The reaction O-H* + HfCp2Cl2 → O-Hf(C5H5)2Cl* + HCl (HfCp2Cl2 = dichlorobis(cyclopentadienyl)hafnium) on TiN(111) + 1 ML O (next-layer N sites) + 1/3 ML H (on O) (A = 0.93 nm², P = 10 Pa) was studied in transition-state theory on r²SCAN+rVV10 (remark: this method missed its lab check on sticking probabilities; a lower path may exist), where its Arrhenius activation energy of the reaction from the adsorbed state at 250 °C equals 1.41 eV, its log10(ν / s⁻¹) of the reaction out of the adsorbed state at 250 °C equals 11.3, its log10 of the rate constant from the adsorbed state in s⁻¹ at 250 °C equals -2.2, its log10 of the back-reaction rate constant in s⁻¹ at 250 °C equals 8.7 and its log10 of the reactive sticking probability at 250 °C equals -10.9.

wurtzite Al$_{0.67}$Sc$_{0.33}$N doped with Mg on 12.5% of cation sites and charge-compensated by vacancies on 4.17% of the N sites (zero stress, single Al$_{26}$Sc$_{16}$Mg$_{6}$N$_{46}$ SQS, homogeneous polarization switching via the nonpolar h-BN-like phase) was studied in r²SCAN+rVV10, where its V$_{TS}$ per cation equals 22.87 Å³, its c/a ratio at the transition state equals 1.318 and its calculated bandgap energy (at the transition state) equals 0.83 eV.

Within spin-polarized r²SCAN+rVV10 on geometries relaxed without spin, a shorted capacitor of polar (Pca21) Hf0.5Zr0.5O2 (111) between Pd(111) electrodes (6 cation planes thick, ordered alloy, fcc Pd strained to fit the film, abrupt single-domain model, polarization counted from cubic fluorite) (remark: the same calculation in HSE06 missed its lab check) is found to have an E$_{C}$ − E$_{F}$ at the interface that the polarisation points away from of 2.34 eV, an n-type SBH (polarization into the interface) of 2.17 eV, a hole barrier height for polarization directed away from the interface of 2.25 eV and a Φ$_{p}$ (P pointing toward the interface) of 2.43 eV.

Within r²SCAN+rVV10, the band of the O-H stretch of hydrogen-bonded OH bonded to Si (2 modes per cell) at the reacting site before the step Hf-O-H* + SiCl4 → Hf-O-SiCl3* + HCl (earlier: HfCl4 binds at O-H and loses Cl as HCl, then H2O replaces the grafted group's Cl with OH, releasing HCl (three times)) on hydroxylated α-cristobalite SiO$_{2}$(101) (single silanols, 4.9 OH/nm²) (1.6 nm² supercell) is found to have an average length of the stretching bonds of 0.983 Å, a Cartesian interatomic force constant along the bond of 39.5 eV/Å² and a length of the H···O hydrogen bond of 1.77 Å.

Within rev-vdW-DF2, surface-bound SiCl$_{2}$F on silicon-terminated NiSi$_{2}$(111) is found to have a net adsorbate charge (Bader partitioning of the electron density) of -0.26 e, an adsorption-induced work function change at a coverage of one adsorbate per 1.15 nm² of 0.36 eV and a largest harmonic frequency of the adsorbed species of 843 cm⁻¹.

Cu at the Σ3(112)[1-10] symmetric tilt GB in fcc Ir (replacing Ir, 5.52 solute atoms per nm²) was studied in LAK + Landauer transport (remark: the same calculation in r2SCAN missed its lab check on pure metals' clean boundaries; may not be converged), where its ΔRA relative to the clean boundary equals 0.272 fΩ m², its areal resistance equals 0.876 fΩ m², its mean electron reflectivity equals 63.3 % and its G/A (Landauer) equals 0.7224 ×10¹⁵ S/m².

Within r²SCAN+rVV10//rev-vdW-DF2, the reaction SiH2I* → SiHI* + H* on Si-terminated ZrSi2(021) (axes c < a < b) (remark: not checked against measurements) is found to have a surface reaction energy ΔE, each adsorbate in its own cell of -0.44 eV.

Within PBEsol, a 2-atom Al cluster on hydroxylated α-Al2O3(0001), with 15.3 bridging OH per nm² (lowest form found, unreacted with the surface) (remark: the same calculation in r2SCAN+rVV10 missed its lab check) is found to have a cluster binding energy per atom vs. separated adatoms on the surface (positive = bound) of 0.32 eV, an adatom detachment energy (one atom, final state an isolated adatom) of 0.64 eV, a formation energy per atom with respect to bulk metal of 2.17 eV and a binding energy per atom relative to free atoms (positive = bound) of 1.64 eV.

Within r²SCAN+rVV10, a wurtzite Al$_{0.67}$Sc$_{0.33}$N(0001) thin-film capacitor with its top and bottom Al(111) electrodes shorted together (16-cation-layer monodomain film, minority cations ordered in zigzag chains, sharp interfaces, fcc Al electrodes strained to the film lattice, layer index increasing in the direction of the polarization) (remark: not checked against measurements; an electrode reconstructed) is found to have a layer-projected DOS at the Fermi energy, cation layer 1 of 0.029 per eV per cation, a layer-projected DOS at the Fermi energy, cation layer 2 of 0.0038 per eV per cation, a layer-projected DOS at the Fermi energy, cation layer 3 of 0.00052 per eV per cation, a layer-projected DOS at the Fermi energy, cation layer 4 of 9.7e-05 per eV per cation, a layer-projected DOS at the Fermi energy, cation layer 5 of 1.4e-05 per eV per cation and a layer-projected DOS at the Fermi energy, cation layer 6 of 2.4e-06 per eV per cation.

Within scalar-relativistic r²SCAN, a single gas-phase pair of neutral Li and Xe atoms (sign convention: + for a positive Xe end, state: lowest found) is found to have a dipole at 0.8 Å internuclear separation of 1.47 D, a dipole at 0.9 Å internuclear separation of 2.55 D, a dipole at 1 Å internuclear separation of 3.11 D, a dipole at 1.1 Å internuclear separation of 3.32 D, a dipole at 1.2 Å internuclear separation of 3.48 D and a dipole at 1.3 Å internuclear separation of 3.66 D.

Within LAK on r²SCAN geometries, an O atom (bonded to 3 Ga; 2.69 Å from the defect) at an O vacancy holding two H (charge 0; as two H on metals; the missing O was bonded to 3 Ga; nearest metals Ga at 1.9 Å, Ga at 2.0 Å, Ga at 2.4 Å, Ga at 3.3 Å and Ga at 3.4 Å) in amorphous oxide of Ga and Zn in the atomic ratio 2:1 (remark: such values missed their lab check; a learned potential made the glass) is found to have a ¹⁷O QCC (C_Q) of 5.64 MHz.

the aqueous cleavage of the Si-O bond of Si(CH3)(OH)2-OSiH3 (a cluster model of a low-k organosilicate) by HF2⁻ (3 further explicit waters, etchant at 1 mol/L, associative path) was studied in B3LYP-D4/C-PCM (remark: this method missed its lab check), where its ΔG(lower → upper point) at T = 25 °C using the barrier-determining pair from ωB97M-V equals 66.4 kJ/mol.

SiI* on Ni/Si-terminated NiSi(111) was studied in RPBE//rev-vdW-DF2 (remark: the same calculation in rev-vdW-DF2 missed its lab check), where its formation energy (gas-phase references: SiH$_{4}$, HI, H$_{2}$) equals -1.47 eV.

The reaction O-H* + O-SiH2(NEt2)* → (O)2SiH2* + HNEt2 (later ligand exchange; following O-H* + SiH2(NEt2)2 → O-SiH2(NEt2)* + HNEt2; the grafted Si is bonded to one O of the surface) on amorphous InGaZnO$_{4}$ surface with an OH density of 6.9 nm⁻² (surface cell area 1.16 nm²) was studied in r²SCAN+rVV10 (remark: this method missed its lab check on barriers; may be largely strain; one patch of a glass that a learned potential made), where its activation energy E$_{a}$ equals 0.83 eV, its reverse activation barrier measured from the adsorbed final state equals 0.22 eV and its overall kinetic barrier for reaction and desorption (largest cumulative climb between any state and a later one) equals 1.61 eV.

A C atom (bonded to 2 H and O, and to Si of the surface) of intact adsorbed HCHO on clean (100) surface of silicon with p(2×2) ordering of buckled dimers (surface coverage 0.85 nm⁻²) was studied in PBEsol ΔSCF on r²SCAN+rVV10 geometries (remark: not checked against measurements), where its C 1s core-level shift with respect to gaseous HCHO (its C bound to 2 H and O) equals -4.41 eV.

The reaction Cl(g) → Cl(surface) on aluminum (110) surface, bare before adsorption, with 2.2 × 10¹⁴ Cl atoms/cm² adsorbed (surface unit cell of 0.90 nm²) was studied in rev-vdW-DF2//r²SCAN+rVV10 (remark: r2SCAN+rVV10 missed its lab check), where its mean reaction energy between zero coverage and this coverage equals -3.77 eV.

Within r²SCAN+rVV10, a neutral Al atom on Ga's site in Ga-adatom-stabilized clean GaN(0001)-(2×2) surface (surface cell area 1.05 nm²) is found to have a mean length of the Al atom's bonds to the host (in an adatom's place) of 2.46 Å, a mean length of the Al atom's bonds to the host (in the top atomic layer (a site that bears an adatom)) of 2.04 Å, a mean length of the Al atom's bonds to the host (in the top atomic layer (a threefold site)) of 1.84 Å, an average Al–host bond length for Al in the third atomic layer of 1.88 Å and a mean length of the Al atom's bonds to the host (in the fifth atomic layer) of 1.89 Å.

Hf$_{0.5}$Zr$_{0.5}$O$_{2}$:(Ga,F) in the polar Pca2₁ phase, 6.25% cation-site Ga and 3.12% anion-site F (at zero stress, single quasirandom Hf$_{15}$Zr$_{15}$Ga$_{2}$O$_{62}$F$_{2}$ supercell without domain walls, tensor axes: 1 long axis, 3 along P (P = 0 in fluorite)) was studied in r²SCAN (remark: not checked against measurements), where its stiffness tensor element c$_{44}$ equals 81 GPa, its stiffness tensor element c$_{55}$ equals 70 GPa and its stiffness tensor element c$_{66}$ equals 110 GPa.

Within HSE06, Ga-site Ir in zinc-blende GaAs (remark: a charge may not be stable) is found to have a maximum stable charge state of 2 e.

the gas-phase reaction W(CO)5(NCMe) → W(CO)4(NCMe) + CO (NCMe: acetonitrile) was studied in PBE0-D3(BJ) (remark: this method missed its lab check), where its enthalpy of bond dissociation at 298 K equals 186.1 kJ/mol and its reaction entropy at 298 K and 1 bar equals 178 J/(mol K).

B migration by the interstitial mechanism in β-Si3N4 (space group P63/m) (path: the lowest for long-range travel along one line, charge -1) was studied in r²SCAN (remark: a rival form or path lies close; not checked against measurements), where its minimum eigenvalue of ΔP$_{ij}$ = P$_{ij}$(saddle) − ⟨P$_{ij}$(ground state)⟩, averaged over orientations, P being the elastic dipole tensor (positive for expansion) equals -21.1 eV, its intermediate principal value of the saddle-point elastic dipole tensor relative to the orientation-averaged ground state (positive = expansive) equals 12.3 eV and its max. principal value of the migration dipole tensor, transition state minus orientational average of the ground state (> 0 for expansion) equals 27.6 eV.

Cl in place of one Rh atom 4.5 Å below the stepped Rh(211) surface was studied in rev-vdW-DF2, where its height of the chlorine atom over the uppermost atoms of the pristine surface equals -4.06 Å, its Cl offset from the lattice site equals 0.51 Å, its minimum Cl–Rh interatomic distance equals 2.36 Å, its net Bader charge of Cl equals -0.34 e and its largest host-lattice atomic displacement u$_{max}$ equals 0.09 Å.

Within LAK ΔSCF on r²SCAN geometries, an O atom (bonded to 1 Al at 1.82 Å, 2 Ti at 1.99 to 2.23 Å and 1 Hf at 2.08 Å; 1.0 Å outside the electrode's outer plane) in a stack of HfO$_{2}$ (amorphous) contacted on both sides by Ti$_{3}$AlC(001) (remark: atoms' shifts narrowly missed their lab check; one small model of the interface; the stack's own moments are left out; the oxide's binding energies are probably too high) is found to have an O 1s XPS peak position in binding energy (E$_{F}$ = 0, calibrated to one measured peak) of 530.98 eV.

SiCl$_{3}$N(C(CH$_{3}$)(NCH$_{3}$))(CH$_{3}$)* → Me-amd* + SiCl$_{3}$* on the Si-terminated CoSi$_{2}$(111) surface (Me-amd: N,N'-dimethylacetamidinate) was studied in r²SCAN+rVV10//rev-vdW-DF2 (remark: the same calculation in rev-vdW-DF2 missed its lab check; only an estimate, as no saddle converged), where its transition-state energy referenced to the vapour-phase reactant equals 0.13 eV.